Simulation summary

Q: What does r2SCAN give for LaSc2O4 (space group Fd-3m)?
A: The ε2^inter(0.5 eV) is 1.3, the ε2^inter(0.75 eV) is 1.1, the ε2^inter(1 eV) is 1.2, the ε2^inter(1.25 eV) is 0.83, the ε2^inter(1.5 eV) is 0.95 and the ε2^inter(2 eV) is 0.49.

Task: estimate the r2SCAN+rVV10 result for Hg2SiF5 (space group Cm).
Answer: ε2^inter(0.5 eV) 0.00, ε2^inter(0.75 eV) 0.00, ε2^inter(1 eV) 0.00, ε2^inter(1.25 eV) 0.00, ε2^inter(1.5 eV) 0.00 and ε2^inter(2 eV) 0.00